{"compound": "BaBiRh2Sb", "space_group": "I4mm, #107", "method": "r2SCAN", "E_form [eV/atom]": -0.63}
{"compound": "K2LiVO4", "space_group": "C2221", "method": "HSE06", "computed smallest valence-to-conduction band separation at the same k-point [eV]": 5.68}